When Co2NiSn3 (Cmmm) is calculated with DFT-r2SCAN, the formation energy is -0.03 eV/atom. When MnIn₁₄TcO₂₄ (P1̄, No. 2) is calculated with DFT-r2SCAN, the formation energy is -1.83 eV/atom. When ScFeSi₂ (Pbam, No. 55) is calculated with DFT-r2SCAN, the formation energy is -0.56 eV/atom. When AgGaSi₃H₂Br₃ (C2/m, No. 12) is calculated with DFT-r2SCAN, the formation energy is -0.34 eV/atom. We ran HSEsol on Ag₁₆CdIn₁₅Se₁₆S₁₅At (P1, No. 1) and found that its formation energy is -0.52 eV/atom. We ran DFT-r2SCAN on Li₃Hf₆N₈ (P3̄m1, No. 164) and found that its formation energy is -1.67 eV/atom. We ran DFT-r2SCAN on Ag24BeSi7O32 (R3) and found that its formation energy is -1.14 eV/atom. When NiAg₇₁Al₈ (Pm, No. 6) is calculated with DFT-r2SCAN, the formation energy is 0.00 eV/atom. We ran DFT-r2SCAN on Sc3FeC4 (Immm) (no spin) and found that its formation energy is -0.48 eV/atom. We ran DFT-r2SCAN on Zn₁₆In₂O₁₉ (Immm, No. 71) and found that its formation energy is -1.59 eV/atom. We ran HSEsol on In15BAs16 (I-43m) and found that its formation energy is -0.28 eV/atom. When In7Ga24SbO48 (P1) is calculated with DFT-HSE06, the formation energy is -1.84 eV/atom. We ran DFT-r2SCAN on Ta₄Ga₂C₃ (P3̄m1, No. 164) and found that its formation energy is -0.56 eV/atom. When RbNiVO4 (R-3) is calculated with r2SCAN+U, the formation energy is -2.10 eV/atom. We ran DFT-HSE06 on AgAlSnS₄ (I4̄, No. 82) and found that its formation energy is -0.68 eV/atom. We ran r2SCAN+U on Co₁₅V(TeO₃)₈F₁₆ (P1, No. 1) and found that its formation energy is -1.72 eV/atom. We ran DFT-r2SCAN on RuRhZn6 (Fm-3m) and found that its formation energy is -0.27 eV/atom. When Bi₇MoO₈(NO₃)₈ (Cm, No. 8) is calculated with r2SCAN+rVV10, the formation energy is -0.76 eV/atom. We ran DFT-HSE06 on CdSb₂O₄ (P4₂/mbc, No. 135) and found that its formation energy is -1.22 eV/atom. We ran r2SCAN+rVV10 on Zn2SnSe4 (I-4) and found that its formation energy is -0.64 eV/atom. When Li₃Ti₃Mo₄Si₄N₁₆ (P3m1, No. 156) is calculated with DFT-r2SCAN, the formation energy is -1.10 eV/atom. We ran HSE06+D3 on PbO (P4/ncc) and found that its formation energy is -1.00 eV/atom. When PbO (phase not stated) is measured, the formation enthalpy is -217.32 kJ/mol, or -1.1262 eV/atom (298.15 K). When CsBaSr₂Ge₄ (Pmmn, No. 59) is calculated with DFT-r2SCAN, the formation energy is -0.58 eV/atom. When CdZnGeSiN4 (I-4) is calculated with DFT-r2SCAN, the formation energy is -0.48 eV/atom. We ran DFT-HSE06 on LaP (P6₃/mmc, No. 194) and found that its formation energy is -1.56 eV/atom. As measured, LaP (NaCl type, Fm-3m) has a formation enthalpy of -72.2 kcal/mol. When BeGeN₂ (I4̄2d, No. 122) is calculated with DFT-HSE06, the formation energy is -0.68 eV/atom. We ran r2SCAN+rVV10 on CsTaTe₃ (P6₃/mmc, No. 194) and found that its formation energy is -0.74 eV/atom. When Ni9Si2As (Cmmm) is calculated with DFT-r2SCAN, the formation energy is -0.33 eV/atom. We ran DFT (LDA) on Pt₅PbBi (I4/mmm, No. 139) and found that its formation energy is -0.10 eV/atom. We ran DFT-r2SCAN on Ta₂NiOs₃Rh₂ (P4mm, No. 99) and found that its formation energy is -0.35 eV/atom. We ran r2SCAN+U on Ca₂FeAlO₅ (P2₁/m, No. 11) and found that its formation energy is -2.91 eV/atom. Experimentally, Ca4Al2Fe2O10 (Ima2) has a formation enthalpy of -5080 kJ/mol (298 K). We ran DFT-r2SCAN on Pt₅Au₄ (I4/mmm, No. 139) and found that its formation energy is 0.05 eV/atom.